Task: estimate the PBEsol result for HfZrO<sub>4</sub> (space group #115) (-3% (001) biaxial strain, out-of-plane dimension fixed).
Answer: lowest zone-center optical phonon frequency (negative if imaginary) 137.9 cm-1 and ⟨ε<sub>∞</sub>⟩ 5.390

Task: estimate the PET-OMat-S (machine-learned potential) result for Zn<sub>4</sub>HfGeSi<sub>2</sub>N<sub>8</sub> (space group #1).
Answer: lowest zone-center optical phonon frequency (negative if imaginary) 111.1 cm-1

Task: estimate the PET-OMAD-S (machine-learned potential) result for cubic SrTiO<sub>3</sub> (+1.6% axial strain along [111] at fixed cross-section).
Answer: lowest zone-center optical phonon frequency (negative if imaginary) -120.1 cm-1

Q: What does PBEsol give for cubic double perovskite Ba<sub>2</sub>YNbO<sub>6</sub> ((111)-plane biaxial strain: +1%)?
A: The lowest zone-center optical phonon frequency (negative if imaginary) is -99.99 cm-1, the ⟨ε<sub>∞</sub>⟩ is 4.875, the directionally averaged long-wavelength refractive index is 2.208 and the Δn (n<sub>e</sub> − n<sub>o</sub>) is -0.004.

Task: estimate the PET-OMat-S+D3(BJ) (machine-learned potential) result for LiMg6InO8 (space group P4/mmm).
Answer: lowest zone-center optical phonon frequency (negative if imaginary) 134.7 cm-1

Task: estimate the MACE-MPA-0 (machine-learned potential) result for CsAsO2 (space group P63/mmc).
Answer: lowest zone-center optical phonon frequency (negative if imaginary) -240.7 cm-1

Task: estimate the PET-MAD-S 1.6 (machine-learned potential) result for fluorite-type PtAl<sub>2</sub> (space group #225).
Answer: lowest zone-center optical phonon frequency (negative if imaginary) 231.8 cm-1

Task: estimate the PBE result for B2 NiAl ((111)-plane biaxial strain: -1.6%).
Answer: lowest zone-center optical phonon frequency (negative if imaginary) 287.2 cm-1